ScZrTaB6 (R3m)
functional: r2SCAN
magnetic moment: 0.00 μ_B/atom

CoF$_{6}$Mg (P2$_{1}$/c)
functional: r²SCAN+U
remark: the magnetic order is undecided
magnetic moment: 0.12 μ_B/atom

Cl$_{2}$Gd$_{2}$N (P3m1)
functional: r²SCAN+rVV10
remark: the magnetic order is undecided
max. atomic moment: 7.15 Bohr magnetons
J$_{s}$: 1.64 T
modulus of the electron spin polarization P(E$_{F}$): 68 %
ferromagnetic stabilization energy relative to the lowest competing magnetic order: 0.1 meV per magnetic atom

In$_{2}$PdS$_{4}$ (I4/m)
functional: HSE06
computed electronic band gap: 2.96 eV

Zr2Sb (I4/mmm)
functional: PBE
ΔE$_{f}$: -0.65 eV per atom

CaCs$_{2}$Po$_{4}$Sn (I-42m)
functional: r²SCAN+rVV10
bulk elastic modulus: 16 GPa

F$_{8}$H$_{2}$Mn$_{5}$ (P4$_{2}$/mnm)
functional: r²SCAN+U
remark: the magnetic order is undecided
max. atomic moment: 4.25 Bohr magnetons
J$_{s}$: 0.00 T
ferromagnetic stabilization energy relative to the lowest competing magnetic order: -28 meV per magnetic atom

eulytine (bismuth orthosilicate)
functional: r2SCAN
r2SCAN-calculated ε$_{inf}$: 3.93

CuFeCl4 (P-42c)
functional: r²SCAN+rVV10
max. AM spin splitting: 0.21 eV
average AM spin splitting: 0.041 eV
energy of the lowest non-altermagnetic order relative to the lowest altermagnetic order: 0.4 meV per magnetic atom

F$_{6}$FeMn$_{2}$ (Pnnm)
functional: r²SCAN+U
cell volume per atom: 12.9 Å^3/atom

AuCsS$_{2}$Zn (Cmme)
functional: DD-RSH-CAM with spin-orbit coupling
computed electronic band gap: 3.30 eV

MnO$_{6}$Si$_{2}$Sr (C2/c)
functional: r²SCAN+U
cell volume per atom: 12.1 Å^3/atom

Ba$_{2}$O$_{10}$RbTa$_{3}$ (P4/mmm)
functional: r²SCAN+rVV10
ΔE$_{f}$: -3.21 eV per atom

B$_{12}$Be$_{5}$ (R3m)
functional: r²SCANh
magnetic moment: 0.00 μ_B/atom

lithium zinc silicate (Pc)
functional: r2SCAN
magnetic moment: 0.00 μ_B/atom

LiCl·H$_{2}$O (Cmcm)
functional: r²SCAN+rVV10
computed electronic band gap: 6.18 eV

Mn$_{6}$Na$_{5}$O$_{36}$Pd$_{12}$ (Cm)
functional: r²SCAN+U
mass density: 5.15 g/cm^3

LiSbY (P6$_{3}$/mmc)
functional: r2SCAN
mass density: 5.35 g/cm^3
signed distance to the hull of all other phases (positive above): 32 meV per atom
crystal binding energy relative to isolated atoms: 3.71 eV per atom
electronic DOS g(E$_{F}$): 0.51 per eV per atom

Ca$_{2}$FeP$_{2}$ (Ibam)
functional: r2SCAN
cell volume per atom: 21.5 Å^3/atom

LuO$_{8}$RbW$_{2}$ (P-3m1)
functional: r²SCANh
computed electronic band gap: 6.05 eV

AgHg2AuO4 (P-1)
functional: HSE06
computed minimum direct energy gap: 1.99 eV

BaS$_{4}$Y$_{2}$ (Cmcm)
functional: r²SCAN+rVV10
magnetic moment: 0.00 μ_B/atom

FMnNa$_{2}$O$_{3}$Sc (R3m)
functional: r²SCAN+U
max. atomic moment: 3.95 Bohr magnetons
J$_{s}$: 0.00 T
ferromagnetic stabilization energy relative to the lowest competing magnetic order: -152 meV per magnetic atom

FeNa$_{2}$O$_{2}$Rb (I4/mmm)
functional: r2SCAN
ΔE$_{f}$: -1.26 eV per atom

LaRh3B2 (P6/mmm)
functional: PBEsol
ΔE$_{f}$: -0.70 eV per atom

vanadium dioxide (Pca2$_{1}$)
functional: r²SCAN+U
computed electronic band gap: 0.59 eV
measured: VO2 (P21/c): band gap 0.6 eV (298 K)

Cu$_{3}$Ni$_{2}$S$_{12}$ (P2/m)
functional: r²SCAN+rVV10
remark: the magnetic order is undecided
max. atomic moment: 0.89 Bohr magnetons
J$_{s}$: 0.07 T
modulus of the electron spin polarization P(E$_{F}$): 22 %
ferromagnetic stabilization energy relative to the lowest competing magnetic order: 2 meV per magnetic atom

lead metaborate (Pbcn)
functional: r2SCAN
ΔE$_{f}$: -2.24 eV per atom
measured: PbB2O4 (phase not stated): formation enthalpy -1556 kJ/mol (298 K)

BeGeN$_{2}$ (P-3m1)
functional: r²SCAN+rVV10
rigidity modulus: 87 GPa
E: 209 GPa

CaCsH$_{3}$O$_{3}$ (R3c)
functional: r²SCAN+rVV10
magnetic moment: 0.00 μ_B/atom

CsMgSb (P6$_{3}$/mmc)
functional: r²SCAN+rVV10
cell volume per atom: 40.3 Å^3/atom

GdRbS$_{2}$ (R-3m)
functional: r2SCAN
ΔE$_{f}$: -2.12 eV per atom